Within hybrid DFT (HSE06), Na2HgCl4 (Cmmm, no. 65) is found to have a theoretical band gap of 3.7 eV.
Within hybrid DFT (HSE06), Cu4NbS4Cl (P21, no. 4) is found to have a theoretical band gap of 2.4 eV.